crystal; space group; case; theory; remark; isotropic hyperfine coupling constant of ¹⁸¹Ta [MHz]
monoclinic hafnia; #14; Ca_Hf–Ta_Hf complex, charge -2, spin 1/2, about C1 symmetry, nucleus: Ta with 7 O at 1.96 to 2.26 Å, part of the defect and with the most spin; DD-PBE0 on HSE06 geometries; "transition-metal guests' couplings missed their lab check; much of the isotropic part may be the PAW potential's error; the PAW potential made test molecules' isotropic parts too large; the orbital term is left out, and may be large; the isotropic part lacks core polarization"; -530